Simulation summary

[PBEsol] ScIn2AlN4 (R3m), (11-20) slab, 6.3 Å thin film: work function = 4.56 eV
[MGGAC] Hf4Fe (I4/m), (100) surface, 11.5 Å film: work function = 3.78 eV
[BEEF-vdW] FeCo2Pt (I-4m2), (100) slab, 5.4 Å thin film: work function = 4.92 eV
[MS-PBEl] SrCa4Au2, (001)-cut slab, roughly 8 angstroms thick, using the ordered phase's crystallographic axes, outermost calcium atoms replaced by barium: work function = 2.08 eV
[LDA] MgZr3Ti2 (P4/mmm), (110) surface, 6.4 Å film: work function = 3.20 eV
[HSE06] Ru2Ni (Cmcm), (001) slab, 10.5 Å thin film: work function = 4.99 eV
[r²SCAN] TiV6Mo5, (010)-cut slab, t_film ≈ 13 Å, surface ∥ parent {110}_cubic, outermost V → W: work function = 4.91 eV
[HSE06] HfNb2TiO8 (Imm2), (010) slab, 10.1 Å thin film (remark: doubtful: a label or description may not fit the structure that was computed): work function = 4.25 eV
[SOGGA] SrMg2Rh (Cmcm), (001) surface, 16.0 Å film: work function = 3.29 eV
[r²SCAN] V3Mo (Cmcm), (001) slab, 6.4 Å thin film: work function = 4.85 eV
[GAM] AgNbSe3 (Cmcm), (100) surface, 5.2 Å film: work function = 5.18 eV
[r²SCAN] Sc2MnRh3 (Cmmm), (100) slab, 6.5 Å thin film: work function = 4.21 eV
[HSE12s] Zr2NbAg, (110)-cut slab, approximately 7 Å thick, with Li on the outermost Ag sites: work function = 4.11 eV
[LDA] Mo2CoB2 (Immm), (100) slab, 11.0 Å thin film: work function = 4.45 eV
[r²SCAN] U4ReOsAl6 (P-3m1), (10-10) slab, 9.0 Å thin film (remark: doubtful): work function = 3.69 eV
[mBEEF] CoSn2, (100)-cut slab, slab thickness of about 13 Å: work function = 4.49 eV
[r²SCAN] Ta3Mo2Fe (P4/mmm), (101) surface, 9.0 Å film: work function = 3.67 eV
[r²SCAN] MoCoNi2Si5 (Imm2), (100) surface, 5.7 Å film: work function = 4.73 eV
[HSE06] BaPdP, (11-20) film, about 8 Å thick (on the ordered crystal's own axes) (remark: doubtful: this k-mesh is coarse for a metal): work function = 3.17 eV
[r2SCAN+rVV10] CoNi2Al4 (R-3m), (0001) surface, 19.4 Å film: work function = 4.34 eV
[r²SCAN] Hf2CoN2 (I4/mmm), (001) slab, 5.8 Å thin film (remark: doubtful): work function = 3.38 eV
[r²SCAN] IrBiO4 (P2_1/c), (001) slab, 11.0 Å thin film: work function = 5.30 eV
[HSE06] PtNi2B (Cmcm), (001) surface, 10.5 Å film: work function = 4.32 eV
[r²SCAN] LiYCu2P2, (10-10)-cut slab, slab thickness of about 14 Å: work function = 4.57 eV